Calculated properties

With rev-vdW-DF2, we obtain for the reaction MoO2I2(g) + 2 NH3(g) → Mo(s) + H2(g) + I2(g) + N2(g) + 2 H2O(g) (remark: this method missed its lab check, putting depositions too far uphill) an electronic reaction energy of 2.28 eV, a reaction free energy with each gas at 1 bar (200 °C) of 0.86 eV, a reaction free energy with each gas at 1 bar (300 °C) of 0.62 eV and a reaction free energy with each gas at 1 bar (400 °C) of 0.38 eV.
Calculations on the reaction TiCpCl3(g) + 4 SiH2Cl2(g) → TiSi2(s) + CpH(g) + 2 SiCl2(g) + 7 HCl(g) with RPBE//rev-vdW-DF2 (remark: this method missed its lab check, putting depositions too far uphill) yield an electronic reaction energy of 8.37 eV, a reaction free energy with each gas at 1 bar (200 °C) of 4.99 eV, a reaction free energy with each gas at 1 bar (300 °C) of 4.33 eV and a reaction free energy with each gas at 1 bar (400 °C) of 3.67 eV.
With rev-vdW-DF2, we obtain for the reaction Ru(tmm)(CO)3(g) + Al(CH3)3(g) → RuAl(s) + 2 CH3CCH(g) + 3 CO(g) + 3/2 H2(g) + CH4(g) (tmm: trimethylenemethane) (remark: this method missed its lab check, putting depositions too far uphill) an electronic reaction energy of 4.38 eV, a reaction free energy with each gas at 1 bar (200 °C) of 0.36 eV, a reaction free energy with each gas at 1 bar (300 °C) of -0.37 eV and a reaction free energy with each gas at 1 bar (400 °C) of -1.09 eV.
With RPBE//rev-vdW-DF2, we obtain for the reaction Ru(dmpd)2(g) + CH3OH(g) → Ru(s) + 2 Hdmpd(g) + HCHO(g) (Hdmpd: 2,4-dimethyl-1,3-pentadiene, dmpd: 2,4-dimethylpentadienyl) (remark: this method missed its lab check, putting depositions too far uphill) an electronic reaction energy of -0.65 eV, a reaction free energy with each gas at 1 bar (200 °C) of -1.92 eV, a reaction free energy with each gas at 1 bar (300 °C) of -2.16 eV and a reaction free energy with each gas at 1 bar (400 °C) of -2.40 eV.
Calculations on the reaction Ir(cod)Cp(g) + 23/5 N2H4(g) → Ir(s) + 46/5 HCN(g) + 11/2 H2(g) + 19/5 CH4(g) (cod: 1,5-cyclooctadiene) with optB88-vdW//rev-vdW-DF2 (remark: this method missed its lab check, putting depositions too far uphill) yield an electronic reaction energy of 5.50 eV, a reaction free energy with each gas at 1 bar (200 °C) of -5.98 eV, a reaction free energy with each gas at 1 bar (300 °C) of -7.92 eV and a reaction free energy with each gas at 1 bar (400 °C) of -9.87 eV.
Calculations on the reaction 1/2 ZrSi2(s) + SiH2I2(g) → 2 Si(s) + 1/2 ZrI4(g) + H2(g) with optB88-vdW//rev-vdW-DF2 (remark: this method missed its lab check, putting depositions too far uphill) yield an electronic reaction energy of -0.63 eV, a reaction free energy with each gas at 1 bar (200 °C) of -0.84 eV, a reaction free energy with each gas at 1 bar (300 °C) of -0.87 eV and a reaction free energy with each gas at 1 bar (400 °C) of -0.92 eV.
With RPBE//rev-vdW-DF2, we obtain for the reaction Cu(P(CH3)3)Cp(g) + 23/2 O3(g) → Cu(s) + P(CH3)3(g) + 4 CO2(g) + CO(g) + 23/2 O2(g) + 5/2 H2O(g) (remark: this method missed its lab check, putting depositions too far uphill) an electronic reaction energy of -40.25 eV, a reaction free energy with each gas at 1 bar (200 °C) of -45.24 eV, a reaction free energy with each gas at 1 bar (300 °C) of -46.31 eV and a reaction free energy with each gas at 1 bar (400 °C) of -47.36 eV.
With RPBE//rev-vdW-DF2, we obtain for the net deposition reaction 2Ni(PF3)4(g) + 4SiHCl3(g) = Ni2Si(s) + 3SiCl4(g) + 8PF3(g) + 2H2(g) (remark: this method missed its lab check, putting depositions too far uphill) an electronic reaction energy of 1.67 eV, a reaction free energy with each gas at 1 bar (200 °C) of -3.76 eV, a reaction free energy with each gas at 1 bar (300 °C) of -4.77 eV and a reaction free energy with each gas at 1 bar (400 °C) of -5.76 eV.
Calculations on the reaction Co(tmeda)Cl2(g) + 3 Al(C2H5)3(g) → CoAl(s) + 2 AlCl(g) + 11 C2H4(g) + 2 HCN(g) + 15/2 H2(g) (tmeda: tetramethylethylenediamine) with RPBE//rev-vdW-DF2 (remark: this method missed its lab check, putting depositions too far uphill) yield an electronic reaction energy of 11.10 eV, a reaction free energy with each gas at 1 bar (200 °C) of -3.37 eV, a reaction free energy with each gas at 1 bar (300 °C) of -5.89 eV and a reaction free energy with each gas at 1 bar (400 °C) of -8.40 eV.
Calculations on the reaction Pt(MeCp)(CH3)3(g) + 18 N2O(g) → Pt(s) + 9 CO2(g) + 8 H2(g) + 18 N2(g) with rev-vdW-DF2 (remark: this method missed its lab check, putting depositions too far uphill) yield an electronic reaction energy of -40.57 eV, a reaction free energy with each gas at 1 bar (200 °C) of -52.95 eV, a reaction free energy with each gas at 1 bar (300 °C) of -55.07 eV and a reaction free energy with each gas at 1 bar (400 °C) of -57.25 eV.
With RPBE//rev-vdW-DF2, we obtain for the reaction Co(CO)3(NO)(g) + 3/2 O2(g) → Co(s) + 3 CO2(g) + NO(g) (remark: this method missed its lab check, putting depositions too far uphill) an electronic reaction energy of -5.66 eV, a reaction free energy with each gas at 1 bar (200 °C) of -6.32 eV, a reaction free energy with each gas at 1 bar (300 °C) of -6.46 eV and a reaction free energy with each gas at 1 bar (400 °C) of -6.60 eV.
With r2SCAN+rVV10//rev-vdW-DF2, we obtain for the reaction WO2Cl2(g) + CH3OH(g) → W(s) + CO2(g) + 2 HCl(g) + H2O(g) (remark: this method missed its lab check, putting depositions too far uphill) an electronic reaction energy of 1.60 eV, a reaction free energy with each gas at 1 bar (200 °C) of 0.28 eV, a reaction free energy with each gas at 1 bar (300 °C) of 0.04 eV and a reaction free energy with each gas at 1 bar (400 °C) of -0.20 eV.